According to r²SCAN, rhombohedral LiSnS2 (10-10) (space group R-3m, #166) (thickness t = 6.5 Å) has a surface energy σ of 0.3 J/m2.
At the GGA-PBEsol level, monoclinic lanthanum diantimonide (010) (space group P2_1/c, #14) (thickness t = 7.3 Å) shows a surface energy σ of 0.7 J/m2.
At the HSE level, cubic ScCoCuIn (110) (space group F-43m, #216) (thickness t = 6.6 Å) (remark: doubtful: it includes the strain energy of another functional's geometry) shows a surface energy σ of 1.5 J/m2.
At the HSEsol level, tetragonal zinc oxide (110) (space group I4/m, #87) (thickness t = 17.4 Å) (remark: doubtful: it includes the strain energy of another functional's geometry) shows a surface energy σ of 0.6 J/m2.
According to HISS, orthorhombic Sc2SbSe (100) (space group Pnma, #62) (thickness t = 16.9 Å) (remark: doubtful: it includes the strain energy of another functional's geometry) has a surface energy σ of 1.2 J/m2.
According to r²SCAN, monoclinic Sr5Sn2 (001) (space group C2/c, #15) (thickness t = 4.2 Å) has a surface energy σ of 0.5 J/m2.
At the optB86b-vdW level, tetragonal niobium oxide arsenate (100) (space group P4/n, #85) (thickness t = 9.9 Å) (remark: doubtful: it includes the strain energy of another functional's geometry) shows a surface energy σ of 1.3 J/m2.
At the HISS level, hexagonal CaCuBi (10-10) (space group P-62m, #189) (thickness t = 18.6 Å) (remark: doubtful: it includes the strain energy of another functional's geometry) shows a surface energy σ of 0.7 J/m2.
At the r²SCAN level, orthorhombic Y3InS (100) (space group Cmcm, #63) (thickness t = 5.8 Å) shows a surface energy σ of 1.2 J/m2.
According to HSE, tetragonal Pd2Ni (001) (space group I4/mmm, #139) (thickness t = 16.3 Å) (remark: doubtful: it includes the strain energy of another functional's geometry) has a surface energy σ of 1.1 J/m2.
According to GGA-PBEsol, tetragonal YRh2B2C (100) (space group I4/mmm, #139) (thickness t = 3.7 Å) has a surface energy σ of 2.1 J/m2.
According to DFT-LDA, the (110) surface of ScPd (space group Cmcm) (9.4 Å film) (remark: doubtful: it includes the strain energy of another functional's geometry) has a surface energy σ of 1.6 J/m2.
According to GGA-PBEsol, hexagonal SrPd2Ga (10-10) (space group P6_3/mmc, #194) (thickness t = 11.3 Å) has a surface energy σ of 1.3 J/m2.
At the GGA-PBEsol level, tetragonal Mg2Pt (101) (space group I4/mcm, #140) (thickness t = 14.7 Å) shows a surface energy σ of 1.3 J/m2.
According to r2SCAN+SOC, tetragonal MgPtIn (100) (space group I4mm, #107) (thickness t = 13.9 Å) (remark: doubtful: it includes the strain energy of another functional's geometry) has a surface energy σ of 1.2 J/m2.
At the LAK level, the (010) surface of orthorhombic ZnGeN2 (space group Pna21) (6.4 Å film) (remark: doubtful: it includes the strain energy of another functional's geometry) shows a surface energy σ of 1.8 J/m2.
According to MEAM (force field), the (010) surface of MnCo2 (space group Cmcm) (12.7 Å film) has a surface energy σ of 1.7 J/m2.
According to r²SCAN, the (100) surface of Ni5Sn (space group Cmmm) (3.7 Å film) (remark: doubtful: it includes the strain energy of another functional's geometry) has a surface energy σ of 1.9 J/m2.
At the r²SCAN level, hexagonal Pd6InBi2 (10-10) (space group P-62m, #189) (thickness t = 13.0 Å) shows a surface energy σ of 1.0 J/m2.
At the r²SCAN level, rhombohedral cadmium cyanamide (10-10) (space group R-3m, #166) (thickness t = 5.1 Å) shows a surface energy σ of 1.1 J/m2.
According to r²SCAN, trigonal Mn2AlO6 (10-10) (space group P-31m, #162) (thickness t = 4.1 Å) has a surface energy σ of 2.4 J/m2.
At the GGA-PBEsol level, orthorhombic CaCoGa4 (001) (space group Pmma, #51) (thickness t = 6.8 Å) shows a surface energy σ of 1.1 J/m2.
According to r²SCAN, tetragonal La6AgGa (100) (space group I4/mmm, #139) (thickness t = 10.6 Å) has a surface energy σ of 0.7 J/m2.
At the GGA-PBEsol level, tetragonal SrYSe2F (100) (space group P4/nmm, #129) (thickness t = 8.1 Å) shows a surface energy σ of 0.7 J/m2.